alpha-gallium nitride, defect pair of a Cd atom occupying a Ga lattice site and a Sc atom occupying a Ga lattice site, charge 0, spin 1/2, about Cs symmetry, nucleus: Ga with 4 N at 1.93 to 1.95 Å, 1.95 Å from the atom with the most spin, mean of 2 alike by r2SCAN on HSE06 geometries -> ⁶⁹Ga quadrupole coupling constant 11.8 MHz, spin density integrated over the atom's Voronoi cell -0.005 electrons
clean Ru(0001), band of the twist of CH2 bonded to C and three Ru (mixed with the rock of CH3 bonded to C; one mode per cell) at the reacting site before the step Et* → CH2=CH2* + H* (earlier: Et is adsorbed alone), 1.0 nm² cell by r2SCAN+rVV10 (remark: such values missed their lab check in r2SCAN+rVV10) -> harmonic frequency 1346 cm^-1, harmonic wavenumber after deuteration (H → D) 998 cm^-1
InP (F-43m) with Tl on 6.25% of the In sites (1.2×10²¹ cm⁻³), periodic array of neutral dopants, at the undoped r2SCAN+rVV10 lattice, site symmetry -43m by r²SCAN (remark: not checked against measurements) -> average Tl nearest-neighbor distance 2.593 Å, off-centre displacement of thallium 0.00 Å, mean nearest-neighbour distance at the substitution site in the pristine host 2.549 Å
H-terminated Ge(100)-(2×1) (one H per dimer atom), Al atom (in C2H6Al; bonded to 2 C, and to Ge of the surface) of the adsorbed product of the step Ge-H* + AlMe3 → Ge-AlMe2* + CH4, coverage 0.78 per nm² by r2SCAN ΔSCF on r2SCAN+rVV10 geometries (remark: its lab check passed, but had no case like this; its calibration, in a metal, may not carry over; the product may have lower forms) -> Al 2p3/2 BE (vs. E_vac of the adsorbate-free surface, one-point calibration to experiment) 78.02 eV
bare Al(111), Al atom (in AlCl2; bonded to 2 Cl, and to 2 Al of the surface) of the adsorbed product of the step AlCl3 → AlCl2* + Cl*, coverage 0.91 per nm² by PBEsol ΔSCF on r2SCAN+rVV10 geometries (remark: not checked against measurements; the product may have lower forms) -> shift in Al 2p3/2 core ionisation energy (binding energy plus adsorbate-free surface work function) relative to aluminum attached to 3 Cl in AlCl₃ gas -4.90 eV
single Ti adatom on 3% biaxially tensile-strained Cu(110) by transition-state theory on PBEsol with r2SCAN+rVV10's prefactor (remark: not checked against measurements; the adatom is metastable, as it's lower once it enters or rearranges the surface; only a scale, as the barrier is under 3 kT) -> site-to-site jump frequency per path along the easiest direction at 250 °C 2.5e+11 s⁻¹, site-to-site jump frequency per path along the easiest direction at 400 °C 4.2e+11 s⁻¹
hexagonal hafnium diboride (HfB₂) in P6/mmm, #191, Zn atom occupying a B lattice site by PBEsol on r2SCAN geometries (remark: not checked against measurements; may not be converged with the cell's size) -> heat of solution of zinc (references: bulk Zn and bulk B) 3.13 eV
indium zinc oxide (amorphous, 2 In per 1 Zn), O atom (bonded to 4 In at 2.13 to 2.42 Å), defect-free, quenched sample 8 by LAK on r2SCAN geometries (remark: such values missed their lab check; a learned potential made the glass) -> ¹⁷O C_Q 1.75 MHz